[r²SCAN+rVV10//rev-vdW-DF2] the reaction H2O* + I* → HI* + OH* on Al/Ir-terminated IrAl(110) (remark: the same calculation in rev-vdW-DF2 missed its lab check; the saddle is mainly another motion than the bond's breaking): activation barrier from the separately adsorbed reactants = 1.38 eV
[r²SCAN+rVV10//rev-vdW-DF2] solid Nb(NtBu)(NMe2)3, molecular crystal, space group R-3, 2 formula units per primitive cell, an ordered model of a disordered crystal (remark: the same calculation in rev-vdW-DF2 missed its lab check on differences between like compounds): static sublimation energy (no vibrations) = 105.6 kJ/mol, sublimation enthalpy at 298 K = 101.3 kJ/mol
[RPBE ΔSCF on r²SCAN+rVV10 geometries] bare NiAl(110), O atom (bonded to S, and to Al of the surface) of intact adsorbed SO2, coverage 1.08 per nm² (remark: not checked against measurements): core-level O 1s binding-energy shift (relative to O bonded to S in gaseous SO2, after adding the adsorbate-free surface's work function) = -4.23 eV
[r²SCAN] a-In–Ga–Zn–O with cation ratio In:Ga:Zn = 5:1:6, In atom (bonded to 5 O at 2.07 to 2.20 Å), defect-free, quenched sample 1 (remark: such values missed their lab check, which had only other elements; a learned potential made the glass): quadrupole coupling C_Q of ¹¹⁵In = 179 MHz, field-gradient asymmetry η = 0.46
[ωB97M-V//PBE0-D3(BJ)] gas-phase reaction W(OtBu)6 + NH3 → W(NH2)(OtBu)5 + tBuOH (remark: not checked against measurements; the barrier from the reactants' complex may be much higher): activation enthalpy at 298 K (one step, from separated reactants) = 183.3 kJ/mol, Gibbs energy of activation at 298 K and 1 bar (one step, from separated reactants) = 241 kJ/mol, Gibbs energy of activation at 500 K and 1 bar (one step, from separated reactants) = 279 kJ/mol, Gibbs energy of activation at 700 K and 1 bar (one step, from separated reactants) = 315 kJ/mol
[PBEsol ΔSCF on r²SCAN+rVV10 geometries] bare RuAl (110) substrate, N atom (bonded to 2 C and Ta, and to Ru of the surface; one of 2 alike) of intact adsorbed Ta(NMe2)5, coverage 1.00 per nm² (remark: not checked against measurements; at best metastable, as a reacted form is lower): core-level N 1s binding-energy shift (relative to N bonded to 2 C and Ta in gaseous Ta(NMe2)5, 1.44, 1.45 and 2.03 Å from its heavy neighbours, after adding the adsorbate-free surface's work function) = 0.59 eV
[HSE] SiO2/Si(001) interface, O atom (bonded to 2 Si at 1.62 to 1.64 Å with an angle of 118°; 2.7 Å from the defect's centre; 4.8 Å into the amorphous SiO2 from the interface) at an O vacancy (charge 0; 3.1 Å into the amorphous SiO2 from the interface) in a stack (remark: one small model of the interface): intrinsic-atomic-orbital (IAO) charge of O (ground state) = -0.92 e
[rev-vdW-DF2//r²SCAN+rVV10] clean Ru(0001), reaction [C6H15O3Si]* + HfCl4 → Cl* + [C6H15O3Si]HfCl3* at a full inhibitor layer of trimethoxy(propyl)silane (bound by Si(nPr)(OMe)3 → SiC6H15O3* + ½ H2; 1.9 per nm²), 1.57 nm² cell (remark: not checked against measurements; other bonds change too): reaction energy (from the separated reactants to the adsorbed products) = -0.81 eV
[HSE06 (partly with r²SCAN force constants) + T-matrix and Boltzmann transport] cubic indium monophosphide (F-43m, #216), B substituting for P, charge -2, no free-carrier scattering, 1e20 defects/cm³ (remark: the same calculation in r2SCAN missed its lab check on dopants that give free carriers; the defect's scattering is probably a little low): lattice thermal conductivity at 200 K = 64.7 W/(m K), lattice thermal conductivity at 400 K = 32.8 W/(m K), lattice thermal conductivity at 600 K = 21.4 W/(m K)
[r²SCAN+rVV10] W_5 on α-cristobalite SiO2(101) with 4.9 F/nm², lowest form found, unreacted with the surface (remark: this method missed its lab check; rests on an intact structure that is metastable against reacting with the surface): binding energy per atom against isolated adatoms (positive if bound) = 4.14 eV, energy per atom relative to the bulk metal = 3.96 eV, binding energy per atom against free atoms (positive if bound) = 4.40 eV, energy to split into adsorbed clusters of 3 and 2 atoms = 7.49 eV
[scalar-relativistic MP2] isolated neutral As–Au atom pair, lowest electronic state found, head-on collision, by centre-of-mass energy (remark: not checked against measurements): distance of closest approach (at 1 eV) = 1.844 Å, distance of closest approach (at 3 eV) = 1.762 Å, distance of closest approach (at 10 eV) = 1.606 Å, distance of closest approach (at 30 eV) = 1.407 Å, distance of closest approach (at 100 eV) = 1.160 Å, distance of closest approach (at 300 eV) = 0.928 Å
[rev-vdW-DF2//r²SCAN+rVV10] a-Si3N4 slab terminated by NH2 (4.3 nm⁻²) and NH (4.3 nm⁻²), reaction N-H* + Si(nBu)(OH)3 → N-Si(nBu)(OH)2* + H2O (Si(nBu)(OH)3 = butyltrihydroxysilane), 1.16 nm² cell (remark: not checked against measurements; its edge-sharing tetrahedra may be unusually reactive; one patch of a glass that a learned potential made; the slab has a lower form): reaction energy (from the separated reactants to the adsorbed products) = -0.76 eV, reaction energy (from the separated reactants to the separated products) = -0.25 eV, desorption energy of the gaseous product = 0.51 eV
[r²SCAN] diamond cubic Si (Fd-3m), In on Si's site next to a vacancy of Si, net spin 0 μB at charge +1 and 1 μB at charge 0 (remark: it has rearranged away from the named sites; such values missed their lab check): relaxation energy (charge +1, from the geometry of charge 0) = 0.02 eV, Huang Rhys factor (charge +1, from the geometry of charge 0) = 0.71, effective phonon energy (charge +1, along the +1/0 configuration coordinate) = 29 meV, relaxation energy (charge 0, from the geometry of charge +1) = 0.02 eV, Huang Rhys factor (charge 0, from the geometry of charge +1) = 0.70, effective phonon energy (charge 0, along the +1/0 configuration coordinate) = 29 meV
[HISS] a Ga vacancy with added H near the interface of amorphous Al2O3 on amorphous InGaZnO4, 2.2 Å into the amorphous InGaZnO4 from interface 1 (remark: one site in one model; includes a wider rearrangement of the stack; the passivant doesn't stay bonded at the defect; not checked against measurements): binding energy (positive if bound) relative to a free H atom (charge 0 before and after) = 4.34 eV
[r²SCAN+rVV10] trimethyl(pyrrolidino)silane adsorbed on bare θ-TaN(0001), ending in Ta, coverage 1.12 per nm², intact (remark: the surface is metastable, as it has a lower form; at best metastable, as a reacted form is lower in r2SCAN+rVV10): shortest bond from adsorbate N to surface Ta = 2.44 Å, shortest bond from adsorbate H to surface Ta = 2.27 Å, largest change in Si-N bond length on adsorption = 0.093 Å, largest change in C-N bond length on adsorption = 0.051 Å, largest change in C-H bond length on adsorption = 0.020 Å
[scalar-relativistic CCSD(T)] isolated neutral Cl–I atom pair, lowest electronic state found, classical scattering by the repulsive part of the potential, by centre-of-mass energy (remark: not checked against measurements): momentum-transfer cross section (at 100 eV) = 4.71 Å², momentum-transfer cross section (at 300 eV) = 2.81 Å², momentum-transfer cross section (at 1000 eV) = 1.41 Å²
[HSE] monoclinic hafnium(IV) oxide (P21/c, #14), Co substituting for Hf, charge -1, spin 2, about C1 symmetry, nucleus: O with 1 Co at 1.92 Å and 2 Hf at 2.04 to 2.12 Å, 1.92 Å from the atom with the most spin: net p spin on the atom (in its PAW sphere) = 0.157 electrons
[rev-vdW-DF2] diffusion of the Si self-interstitial along the coincidence interface of B20 CoSi(001) with two sheets of graphene, matched at 4:15 surface cells, rotated by 15°, graphene strained by 0.8% and -3% (remark: the same calculation in r2SCAN missed its lab check; an idealized interface; the defect's lowest form includes an antisite, and might come apart; not relaxed in its magnetic state; the interface was relaxed in a higher electronic state): segregation energy from the same defect in bulk CoSi (negative if bound) = -4.70 eV
[HSE06 on r²SCAN+rVV10 geometries] monoclinic (P21/c) ZrO2, clamped to the polar phase's (001) plane at +3% biaxial strain, in its own lowest orientation (remark: not checked against measurements): computed band gap = 5.25 eV
[r²SCAN+rVV10//rev-vdW-DF2] reaction 31/2 [NiCl2]2(g) + 55/4 SiH4(g) → Ni31Si12(s) + 7/4 SiCl4(g) + 55 HCl(g) (remark: this method missed its lab check, putting depositions too far uphill): electronic reaction energy = -44.29 eV, reaction free energy with each gas at 1 bar (200 °C) = -55.81 eV, reaction free energy with each gas at 1 bar (300 °C) = -58.10 eV, reaction free energy with each gas at 1 bar (400 °C) = -60.44 eV
[r²SCAN+rVV10] ferroelectric orthorhombic (Pca2_1) ZrO2(111) sandwiched between short-circuited Ir(111) electrodes, 6 cation planes thick, fcc Ir strained to fit the film, abrupt single-domain model, polarization counted from cubic fluorite (remark: this method missed its lab check; includes any change in the interface's bonding): change in the electron barrier on polarization switching (pointing away from the electrode minus toward it) = -0.20 eV, change in the electron barrier on polarization switching (pointing away from the electrode minus toward it, scaled to a thick film) = -0.18 eV, effective screening length = -0.025 Å
[HSE06 on r²SCAN geometries] amorphous In-Ga-Zn oxide (In:Ga:Zn = 3:1:1), Ga atom (bonded to 4 O; 3.83 Å from the defect) at an O vacancy (charge +2; the missing O was bonded to 3 In; nearest metals In at 2.6 Å, In at 2.6 Å, In at 2.7 Å, In at 3.1 Å and In at 3.5 Å) (remark: such values missed their lab check; a learned potential made the glass; the sign means little, as η is near 1): quadrupole coupling C_Q of ⁷¹Ga = -16.2 MHz
[r²SCAN+rVV10] vacuum-separated Hf0.5Zr0.5O2 (111) slab containing 5 cation planes and constructed from the non-centrosymmetric orthorhombic structure (space group Pca2_1), polar axis c, Hf and Zr in alternate planes, 1×2 cell, with 3 × (F⁻ added on the positive face and O replaced by F on the negative face) per 91 Å² cell (remark: not checked against measurements): spacing between cation layers 1 and 2 (counted from the polarization's positive face) = 2.918 Å, spacing between cation layers 2 and 3 (counted from the polarization's positive face) = 2.912 Å, spacing between cation layers 3 and 4 (counted from the polarization's positive face) = 2.937 Å, spacing between cation layers 4 and 5 (counted from the polarization's positive face) = 2.939 Å
[r²SCAN+rVV10] single Hf atom on free-standing graphene with a mono-H-terminated divacancy (4 rim atoms, one H each) (remark: not checked against measurements; leaving the opening costs more): barrier to pass through the sheet from where it lands = 1.19 eV